Simulation summary

r2SCAN+U gives Ni2Fe3W(PO4)6 in R3 a bulk modulus of 144 GPa. r2SCAN+rVV10 gives Sr2SiTe2Se2 in P21/m a bulk modulus of 34 GPa. r2SCAN meta-GGA predicts that potassium nitrite in Cm has a bulk modulus of 16 GPa. r2SCAN+rVV10 predicts that K2Mn2C12O12·2H2O in P2_1/c has a bulk modulus of 43 GPa. r2SCAN meta-GGA predicts that Li4CaB10O16(OH)4 in Pnc2 has a bulk modulus of 68 GPa. r2SCAN meta-GGA predicts that Ba2Ag6ZnGa in R-3m has a bulk modulus of 54 GPa. r2SCAN+rVV10 predicts that HI3O8 in P2_1/c has a bulk modulus of 33 GPa. r2SCAN meta-GGA predicts that SrPtRuO6 in P312 has a bulk modulus of 102 GPa. r2SCAN meta-GGA predicts that Rh4Pt2In2B in I4/mmm has a bulk modulus of 218 GPa. r2SCAN meta-GGA gives VInSn4 in P4/mcc a bulk modulus of 48 GPa. r2SCAN meta-GGA predicts that La2AgInS5 in Cmc21 has a bulk modulus of 66 GPa. r2SCAN meta-GGA predicts that Sr4InGa3 in Pmm2 has a bulk modulus of 31 GPa.